Simulation summary

According to r2SCAN+rVV10, the etch step (*Si)2(*SiH)SiF + HCl(g) → (*Si)2SiClF + *SiH2 (HCl breaking the Si-Si dimer bond) on mono-H-terminated Si(100)-(2×1) (one H bonded to each dimer atom) (simulation cell with a 1.18 nm² cross-section parallel to the surface) has a length of the new Si-Cl bond in the product of 2.06 Å and a length of the new Si-H bond in the product of 1.48 Å.